Computed values

formula, case, method, remark, "O 1s binding energy shift without final-state effects, relative to the O average in the defect-free film [eV]", "initial-state contribution to the O 1s binding energy shift, referenced to the same atom with no defect present [eV]"
non-crystalline InGaZnO₄, "O atom (bonded to 2 Ga and 1 Zn; 2.60 Å from the defect) at an O vacancy holding one H (charge -1; as H on metal; the missing O was bonded to 1 In, 2 Ga and 1 Zn; nearest metals Ga at 1.8 Å, Ga at 2.1 Å, In at 2.3 Å, Zn at 2.4 Å and In at 3.7 Å)", r2SCAN, "not checked against measurements; a learned potential made the glass; metals trap two of the electrons, and in HSE06 such forms are almost never as stable as charge +1; without the cell's charged background, about 0.2 eV higher per unit of positive charge; with the core hole its sign may differ", 0.12, 0.55